Computed values

With r²SCAN+rVV10, we obtain for BaZnSiO₄ (barium zinc orthosilicate) [P6₃] a net spin moment of 0.00 μB/atom.

Calculations on Ni3H4 [Pm-3m] with r2SCAN yield a net spin moment of 0.00 μB/atom.

With r2SCAN, we obtain for KNaLiP₇ [Pbca] a net spin moment of 0.00 μB/atom.

Calculations on Ba₂YCoO₅ [P2₁/c] with r²SCAN+U yield a net spin moment of 0.00 μB/atom.

Calculations on Nb₂Si₃As [P4mm] with r2SCAN yield a net spin moment of 0.00 μB/atom.

Calculations on AlGe₂As [Pmn2₁] with r²SCANh yield a net spin moment of 0.00 μB/atom.

Calculations on BaAl₉Bi₂Sb₇Te [R3m] with r²SCANh yield a net spin moment of 0.00 μB/atom.

With r2SCAN, we obtain for Mg₂HfIr₂Cu [P4/mmm] a net spin moment of 0.00 μB/atom.

Calculations on Mg₃Sn₂ [R3̄c] with r2SCAN yield a net spin moment of 0.00 μB/atom.

With r2SCAN, we obtain for Hf₃ZrC₄ [R3̄m] a net spin moment of 0.00 μB/atom.

With PBEsol, we obtain for Re₃Ni [Pm3̄m] a net spin moment of 0.00 μB/atom.

With r2SCAN, we obtain for ScGeAsTe4 [Pnma] a net spin moment of 0.00 μB/atom.

With r2SCAN, we obtain for La₃V₂O₈(AsO₄) [C2/c] a net spin moment of 0.00 μB/atom.

With PBEsol, we obtain for Ti3Co3BeB2 [P-62m] a net spin moment of 0.00 μB/atom.

Calculations on In₃O [P3̄m1] with r2SCAN yield a net spin moment of 0.00 μB/atom.

Calculations on Sr₃LaBi₃ [R3c] with r²SCAN+rVV10 yield a net spin moment of 0.00 μB/atom.